Calculated properties

| Formula | Space group | System | Theory | Remark | Result |
|---|---|---|---|---|---|
| SrBiAsO6 | P312 | - | r²SCAN | - | average volume per atom 14.2 Å³/atom |
| CuBiO₄ | Cmmm | -1% (001) biaxial strain | PET-OMat-S (machine-learned potential) | - | wavenumber of the lowest-lying optical phonon at the Brillouin zone centre (negative if imaginary) 57.78 cm-1 |
| Al₂ZnSiN₄ | Pm | - | PET-MAD-S 1.6+D3(BJ) (machine-learned potential) | - | E_form -1.31 eV/atom |
| Zn₃CdSeTe₃ | Pmm2 | - | PBEsol | - | m_h* (harmonic average over directions) 0.178 m_e; polycrystalline shear modulus in the Voigt-Reuss-Hill approximation 21.68 GPa; aggregate Young's modulus Y (VRH) 56.93 GPa; ν_VRH 0.313; polycrystalline longitudinal sound velocity 3.728 km s⁻¹ |
| tantalum mononitride | P6̄2m | P = 2 GPa | r²SCAN | without LO-TO splitting | highest Γ-point phonon frequency 704 cm-1 |
| β-Sn | I41/amd | +2.4% biaxial strain in the (100) plane | r²SCAN+D3(BJ)-ATM | - | DOS within ~0.2 eV of E_F 0.440 states/eV per atom; average Fermi velocity 13.31 10⁵ m/s; Drude ħω_p (rms average over x, y and z) 9.044 eV; orientation-averaged ρλ product 8.727 10⁻¹⁶ Ω m²; energy difference ΔE with respect to the unstrained lattice 5.259 meV per atom; average in-plane normal stress (+ tensile, − compressive) 1.161 GPa |
| CdHg₂STe₂ | Cm | same cell size and shape as Hg₂ZnSTe₂ | HSE06 | - | calculated E_gap 0.51 eV |
| Hg3Pb2Se5 | R3m | - | SevenNet-0 (machine-learned potential) | - | average volume per atom 34.2 Å³/atom |
| AlSc₂LuN₄ | R3m | - | PET-OMAD-S (machine-learned potential) | without LO-TO splitting | highest Γ-point phonon frequency 664 cm-1 |
| Pt₂Ti₂GeSi | R3m | - | SevenNet-0 (machine-learned potential) | - | c44 18.67 GPa; ν_VRH 0.435; polycrystalline longitudinal sound velocity 4.371 km s⁻¹; shear sound speed (polycrystalline) 1.485 km s⁻¹; Debye temperature Θ_D from the average sound velocity 193.5 K |
| AlB2-type Ga₂Ba | - | - | PET-OMat-S (machine-learned potential) | - | average volume per atom 29.5 Å³/atom |
| In₃PAsSb | Cm | - | SOGGA | - | average volume per atom 29.0 Å³/atom |
| Pd₈Te | I4/mmm | [001] axis strained uniaxially by +2% | vdW-DF2 | - | DOS within ~0.2 eV of E_F 1.012 states/eV per atom |
| Al₅P₂Sb₃ | I4̄m2 | - | PBEsol | - | E_form -0.24 eV/atom |
| GaAl₃Ca₄As₄O₄ | P1 | - | HSE06 | - | average volume per atom 19.5 Å³/atom |
| WAlInO₆ | P3̄1c | - | r²SCAN | - | m_h* (harmonic average over directions) 1.770 m_e |
| Al₂Rh | Cmcm | - | LDA (VWN) | - | DOS within ~0.2 eV of E_F 0.276 states/eV per atom |
| Zn₂BeSSe₂ | Imm2 | - | PBE0 | - | calculated E_gap 3.87 eV |
| PCl3 | P-1 | - | HSE06+D3(BJ) | - | E_form -0.81 eV/atom |
| Al₃Cu₂La | P6/mmm | - | rMGGAC | - | DOS within ~0.2 eV of E_F 0.256 states/eV per atom |
| MoTiGe₄ | F222 | - | PET-OMAD-S (machine-learned potential) | - | E_form -0.37 eV/atom |
| Ga₂CuRu | P4/mmm | same cell size and shape as RuIrGa₂ | r²SCAN | doubtful | average Fermi velocity 6.056 10⁵ m/s |
| Zn₄FeMn | P4/mmm | [100] axis strained uniaxially by -0.8% | HISS | - | average volume per atom 14.5 Å³/atom |
| Au₂V₃ | I4/mmm | - | PET-OMat-S (machine-learned potential) | - | c44 41.36 GPa; ν_VRH 0.380; polycrystalline longitudinal sound velocity 4.260 km s⁻¹; shear sound speed (polycrystalline) 1.878 km s⁻¹; Debye temperature Θ_D from the average sound velocity 254.8 K |